DFT results

We ran r2SCAN+rVV10//rev-vdW-DF2 on Al(C$_2$H$_5$)$_2$F(ads) → Al(C$_2$H$_5$)F(ads) + C$_2$H$_5$(ads) on Ni$_2$Al$_3$(10-11) with Al termination (remark: the same calculation in rev-vdW-DF2 missed its lab check) and found that its activation barrier from the adsorbed reactant is 0.23 eV and its energy of the transition state relative to the gas-phase reactant is -1.81 eV.

When the reaction Ti(N(CH3)2)4* → Ti(N(CH3)2)3* + N(CH3)2* on Si-terminated C54-TiSi2(111) precovered with 8.8 Si per nm² (periodic surface cell of 1.82 square nanometres) is calculated with RPBE//rev-vdW-DF2 (remark: the surface itself rearranges; the barrier may be far too high, as the path may not begin at the reactant's lowest pose; the search may have missed a lower arrangement of the layer), the reverse activation barrier from the separately adsorbed products is 1.07 eV.

We ran rev-vdW-DF2 with HSE06 band edges on a Bi dopant on a Mg site (Bi$_{Mg}$) in orthorhombic ordered Mg$_{0.5}$Zn$_{0.5}$O (Pmc2$_1$, orthorhombic) (chemically ordered alloy, elemental reservoirs (Δμ$_i$ = 0 for all species)) (remark: not checked against measurements) and found that its formation energy with Fermi level in mid gap is 3.93 eV and its most stable charge with Fermi level in mid gap is 1 e.

We ran HSE06 ΔSCF on r2SCAN geometries on an O atom (of a hydroxyl; neighbours In at 2.26 Å (which has 6 O), Zn at 2.34 Å (5 O), Zn at 2.42 Å (5 O), In at 2.64 Å (6 O); H at 0.968 Å; 0.97 Å from the defect) at interstitial H (charge -1; as a hydroxyl; nearest metals In at 2.5 Å, Zn at 2.6 Å, In at 2.7 Å, In at 2.7 Å and Zn at 2.8 Å) in amorphous indium gallium zinc oxide with an atomic ratio of In:Ga:Zn = 1:2:1 (remark: a learned potential made the glass; it may ionize in a larger cell; metals trap two of the electrons, and in HSE06 such forms are almost never as stable as charge +1; includes a lasting rearrangement of the glass; without the cell's charged background, about 0.2 eV higher per unit of positive charge) and found that its core-level O 1s binding-energy shift (relative to its element's mean in the defect-free film) is -0.01 eV.

When the aqueous cleavage of the Si-O bond of Si(C(CH3)3)(OH)2-OSiH3 (a cluster model of a low-k film or a silane's monolayer) by water (helped by H3PO4) (plus 3 explicit H2O, etchant conc. 1 M, proceeding associatively) is calculated with LC-ωPBE-D3(BJ)/SMD//B3LYP-D4 (remark: this method missed its lab check), the Gibbs energy of the reactant complex relative to the separated reactants (25 °C) is 8.6 kJ/mol, the Gibbs energy of the intermediate relative to the separated reactants (adduct, 25 °C) is 116.4 kJ/mol and the Gibbs energy of the product complex relative to the separated reactants (25 °C) is 35.4 kJ/mol.

We ran TASK on r2SCAN geometries on Se-substituted AlSb (F-43m, Sb-site dopant fraction 6.25%, dopant concentration 1.1×10²¹ cm⁻³) (periodically repeated neutral impurity, at the pure host's r2SCAN+rVV10 lattice constants, SOC not included) (remark: the same calculation in HSE06 missed its lab check; the sampled k-points may miss some valleys) and found that its optical effective mass (undoped host with as many electrons in jellium) is 0.420 m_e and its unscreened plasma energy (undoped host with as many electrons in jellium) is 1.88 eV.

We ran harmonic transition-state theory on RPBE//rev-vdW-DF2 on Si$_2$Cl$_6$* → 2 SiCl$_3$* on Cl-precovered, Si-terminated CoSi$_2$(111) (8.1 Cl nm⁻²) (periodic surface cell of 1.12 square nanometres) (remark: the surface itself rearranges; the barrier may be too high, as the path starts above the reactants' lowest state; the layer rearranges into a higher form than its reference, and a lower one may exist; only an estimate, as no saddle converged; may be too fast, as any rise to the separated fragments isn't counted; further bonds break past the saddle; the reactant is unbound in this method, so this means little) and found that its log10 of the forward rate constant in s⁻¹ (200 °C) is -78.6, its log10 of the forward rate constant in s⁻¹ (300 °C) is -62.8 and its log10 of the forward rate constant in s⁻¹ (400 °C) is -51.7.

When the Zr–F complex (Zr$_{Hf}$–F$_{O}$) in polar orthorhombic hafnium oxide (Pca2$_1$, orthorhombic) (charge 0, spin 1/2, on the O site with 3 Hf at a mean 2.10 Å, about C1 symmetry, nucleus: Hf with 7 O at 2.05 to 2.20 Å, 3.35 Å from the atom with the most spin) is calculated with hybrid DFT (HSE06) (remark: the electron may be partly the host's own), the net spin on the atom (in its Voronoi cell) is 0.034 electrons and the net d spin on the atom (in its PAW sphere) is 0.028 electrons.

We ran RPBE//r2SCAN+rVV10 on the reaction O-Zr(NEtMe)3* → O-Zr(NEtMe)(NMeCHMe)* + HNEtMe (hydrogen transfer between ligands; following O-H* + Zr(NEtMe)4 → O-Zr(NEtMe)3* + HNEtMe; the grafted Zr is bonded to one O and one OH of the surface) on α-cristobalite SiO2(101) with 4.9 single silanols per nm² (1.63 nm² cell) (remark: not checked against measurements) and found that its activation barrier is 1.39 eV.

We ran r2SCAN+rVV10 on the band of the antisymmetric N-H stretch of weakly hydrogen-bonded NH2 bonded to Si (2 modes per cell) at the reacting site after the step N-H* + SiPh(OMe)3 → N-SiPh(OMe)2* + MeOH on (0001) face of beta-Si$_3$N$_4$ carrying 6.0 NH$_2$ sites and 6.0 NH sites per nm² (slab model with a cell area of 1.5 nm²) (remark: the product may have lower forms) and found that its mean length of the stretching bonds is 1.012 Å, its Cartesian force constant between the bond's two atoms (along the bond) is 41.7 eV/Å² and its hydrogen-bond length from H to N or O is 2.34 Å.

We ran DFT (LDA) on Ca/Si co-substituted wurtzite GaN with cation-site fractions of 16.7% Ca and 16.7% Si ((0001) film, biaxial strain ε = -2%, one Ga$_{32}$Ca$_8$Si$_8$N$_{48}$ quasirandom cell, lowest-lying unconstrained +P to −P path found, 48 f.u.) (remark: not checked against measurements) and found that its switching barrier is 87.5 meV per formula unit.

We ran HSE06 on r2SCAN geometries on substitutional Mg on the Si site at the Si-core 90° Shockley partial in cubic silicon carbide (SiC) (F-43m, cubic) (Burgers vector 1/6⟨112⟩, line along ⟨110⟩, glide plane (111), core structure: glide set, with the double-period reconstruction, one defect per 12.3 Å of line) (remark: the same calculation in r2SCAN missed its lab check in Si) and found that its binding energy to the dislocation (positive if they attract, Fermi level at mid-gap, charge 0 at the core and -1 in the bulk) is 2.81 eV, its binding energy to the dislocation (positive if they attract, charge +1) is 3.59 eV, its binding energy to the dislocation (positive if they attract, charge 0) is 3.13 eV and its binding energy to the dislocation (positive if they attract, charge -2) is 1.30 eV.